Relaxed structures from a DFT study of the aqueous cleavage of the Si-N bond of SiF3-N(SiH3)2 (a cluster model of silicon nitride) by F⁻; 1 further explicit water

They can include metastable forms and fragments. Learned potentials proposed many of the starting structures.

The reactants' complex (4 F, 8 H, 1 N, 1 O and 3 Si atoms, charge -1, singlet), relaxed in B3LYP-D4 in a continuum of water:
17
pbc="F F F"
F -2.455 1.12 -1.601
Si -1.338 0.089 -1.119
F -0.475 -0.179 -2.426
F -2.119 -1.251 -0.765
N -0.453 0.631 0.198
Si 0.652 2.009 0.052
Si -0.621 -0.076 1.814
F 2.769 -1.235 -1.313
O 0.856 -2.744 -0.792
H 0.175 3.123 0.901
H 0.646 2.413 -1.373
H 2.009 1.605 0.479
H 0.135 0.819 2.719
H -0.045 -1.44 1.854
H -2.048 -0.129 2.201
H 1.639 -2.109 -0.983
H 0.675 -2.645 0.153

The products' complex (4 F, 8 H, 1 N, 1 O and 3 Si atoms, charge -1, singlet), relaxed in B3LYP-D4 in a continuum of water:
17
pbc="F F F"
F -3.415 0.726 1.411
Si -2.62 0.74 -0.026
F -2.813 2.07 -0.968
F -3.974 0.042 -0.76
N 1.12 -0.055 0.189
Si 1.587 -1.272 1.341
Si 1.854 0.278 -1.353
F -1.314 1.525 0.75
O -1.679 -0.529 -0.511
H 2.002 -2.475 0.581
H 2.716 -0.852 2.214
H 0.426 -1.586 2.21
H 0.87 0.981 -2.212
H 2.235 -1.02 -1.958
H 3.071 1.128 -1.253
H 0.664 0.761 0.614
H -0.73 -0.459 -0.271

An intermediate (4 F, 8 H, 1 N, 1 O and 3 Si atoms, charge -1, singlet), relaxed in B3LYP-D4 in a continuum of water:
17
pbc="F F F"
F 1.808 0.165 -0.779
Si 0.796 -0.811 0.181
F -0.164 -1.89 1.108
F 2.063 -1.117 1.184
N -0.267 0.525 0.533
Si -1.666 0.259 1.545
Si 0.091 2.095 -0.144
F 1.411 -1.581 -3.47
O 0.613 -1.828 -1.16
H -2.374 1.557 1.682
H -1.316 -0.188 2.916
H -2.632 -0.701 0.958
H 1.389 2.644 0.319
H -0.965 3.034 0.313
H 0.067 2.106 -1.628
H 1.099 -1.664 -2.533
H 0.047 -2.603 -1.024

An intermediate (4 F, 8 H, 1 N, 1 O and 3 Si atoms, charge -1, singlet), relaxed in B3LYP-D4 in a continuum of water:
17
pbc="F F F"
F 2.038 0.203 -0.332
Si 0.698 0.936 -1.102
F 1.676 1.997 -1.974
F 0.604 2.039 0.202
N -0.514 -0.277 0.106
Si 0.371 -1.682 0.79
Si -1.476 0.656 1.305
F -0.738 1.572 -1.726
O 0.65 -0.297 -2.307
H 1.238 -1.209 1.885
H -0.649 -2.599 1.36
H 1.109 -2.394 -0.267
H -0.605 0.998 2.446
H -2.544 -0.255 1.791
H -2.109 1.833 0.688
H 1.426 -0.87 -2.278
H -1.174 -0.651 -0.589

An intermediate (4 F, 8 H, 1 N, 1 O and 3 Si atoms, charge -1, singlet), relaxed in B3LYP-D4 in a continuum of water:
17
pbc="F F F"
F -1.609 -0.289 2.126
Si -0.934 -0.897 0.69
F 0.014 -1.9 1.576
F -2.398 -1.503 0.273
N -0.399 0.678 0.19
Si -0.713 2.047 1.235
Si 0.442 0.868 -1.333
F -0.284 -1.62 -0.735
O 2.105 -2.984 -1.078
H -0.059 1.922 2.561
H -2.161 2.305 1.43
H -0.14 3.248 0.578
H 1.729 0.131 -1.375
H -0.381 0.469 -2.499
H 0.758 2.31 -1.491
H 1.268 -2.499 -0.935
H 2.763 -2.286 -1.213

An intermediate (4 F, 8 H, 1 N, 1 O and 3 Si atoms, charge -1, singlet), relaxed in B3LYP-D4 in a continuum of water:
17
pbc="F F F"
F -0.762 1.09 -1.587
Si -0.942 0.107 -0.224
F -1.431 -0.856 1.082
F -1.302 1.484 0.69
N 0.808 -0.023 0.122
Si 1.912 0.889 -0.842
Si 1.33 -1.064 1.395
F -1.117 -1.233 -1.243
O -3.02 0.261 -0.643
H 3.29 0.689 -0.317
H 1.65 2.353 -0.809
H 1.939 0.477 -2.272
H 2.817 -1.075 1.429
H 0.896 -2.475 1.214
H 0.876 -0.632 2.745
H -3.416 -0.603 -0.847
H -3.527 0.611 0.108
